DFT results

* tetragonal AlCoFe2(112) (space group P4/nmm): DFT-r2SCAN specific surface energy 2.32 J/m^2
* orthorhombic Er3GaS6(110) (space group Cmc21): r2SCAN+rVV10 specific surface energy 0.79 J/m^2
* SrPd4As2 (space group P42/mnm), (100) surface: DFT-r2SCAN specific surface energy 1.08 J/m^2
* rhombohedral Cu6Li(10-11) (space group R-3): DFT-r2SCAN specific surface energy 1.49 J/m^2
* orthorhombic AsLa3S6(131) (space group Cmc21): r2SCAN+rVV10 specific surface energy 0.64 J/m^2
* tetragonal FPSrZn(101) (space group P4/nmm): DFT-r2SCAN specific surface energy 0.75 J/m^2
* tetragonal Hf2IrN2(001) (space group I4/mmm): DFT-r2SCAN specific surface energy 1.62 J/m^2
* rhombohedral Ho2RuZn3(21-31) (space group R-3m): DFT-r2SCAN specific surface energy 1.36 J/m^2
* orthorhombic Al2Ni5Zn(010) (space group Pbam), treated as non-magnetic: r2SCAN+rVV10 specific surface energy 2.53 J/m^2
* orthorhombic Ge2NiY3(102) (space group Pnma), treated as non-magnetic: DFT-PBEsol specific surface energy 1.34 J/m^2
* PdPtB (space group Fdd2), (110) surface: DFT-r2SCAN specific surface energy 1.40 J/m^2
* rhombohedral Ba3CaO4(11-23) (space group R-3c): DFT-r2SCAN (remark: perhaps lowered by a distortion) specific surface energy 0.25 J/m^2
* monoclinic gadolinium oxyorthosilicate(10-2) (space group P21/c): DFT-r2SCAN specific surface energy 0.94 J/m^2
* C16 NiZr2(332) (space group I4/mcm), treated as non-magnetic: DFT-r2SCAN specific surface energy 1.92 J/m^2
* ullmannite-type IrSSb(201): DFT-r2SCAN specific surface energy 1.52 J/m^2
* hexagonal Ge3Mg2O8(0001) (space group P63mc): DFT-r2SCAN (remark: may be polar) specific surface energy 1.20 J/m^2